| Crystal | Case | Method | Remark | Result |
|---|---|---|---|---|
| an isolated pair of neutral B and Rb atoms | lowest electronic state found, relative to the separate atoms | scalar-relativistic MP2 | not checked against measurements | interaction energy (0.125 Å apart) 8776.6 eV; interaction energy (0.15 Å apart) 6333.2 eV; interaction energy (0.2 Å apart) 3650.4 eV; interaction energy (0.25 Å apart) 2345.7 eV; interaction energy (0.3 Å apart) 1619.0 eV; interaction energy (0.35 Å apart) 1139.3 eV |
| an isolated pair of neutral Ga atoms | lowest electronic state found, relative to the separate atoms | scalar-relativistic PBE0 | not checked against measurements | interaction energy (2 Å apart) -0.328 eV; interaction energy (2.2 Å apart) -1.115 eV |
| free pair of neutral scandium and tungsten atoms | lowest electronic state found, relative to the separate atoms | scalar-relativistic ωB97M-V | not checked against measurements | interaction energy (0.7 Å apart) 632.8 eV; interaction energy (0.8 Å apart) 369.3 eV; interaction energy (0.9 Å apart) 220.5 eV |
| free pair of neutral calcium and tin atoms | lowest electronic state found, relative to the separate atoms | scalar-relativistic r²SCAN | not checked against measurements | interaction energy (1.2 Å apart) 75.65 eV; interaction energy (1.3 Å apart) 51.67 eV; interaction energy (1.4 Å apart) 35.22 eV; interaction energy (1.5 Å apart) 24.02 eV; interaction energy (1.6 Å apart) 16.41 eV; interaction energy (1.8 Å apart) 7.678 eV |
| free pair of neutral zirconium and rhenium atoms | lowest electronic state found, relative to the separate atoms | scalar-relativistic LDA | not checked against measurements; lacks spin-orbit coupling, which matters here | interaction energy (1.8 Å apart) -4.464 eV; interaction energy (2 Å apart) -6.362 eV |
| free pair of neutral krypton and zirconium atoms | lowest electronic state found, relative to the separate atoms | scalar-relativistic Hartree-Fock | not checked against measurements | interaction energy (0.7 Å apart) 713.6 eV; interaction energy (0.8 Å apart) 452.4 eV; interaction energy (0.9 Å apart) 299.1 eV; interaction energy (1 Å apart) 201.9 eV; interaction energy (1.1 Å apart) 138.8 eV; interaction energy (1.2 Å apart) 95.56 eV |
| free pair of neutral hafnium and gold atoms | lowest electronic state found, relative to the separate atoms | scalar-relativistic MP2 | not checked against measurements; lacks spin-orbit coupling, which matters here | interaction energy (2 Å apart) -0.503 eV; interaction energy (2.2 Å apart) -2.432 eV |
| free pair of neutral selenium and indium atoms | lowest electronic state found, relative to the separate atoms | scalar-relativistic PBE0 | not checked against measurements; the basis may hold a barely bound electron too tightly | interaction energy (0.4 Å apart) 4798.2 eV |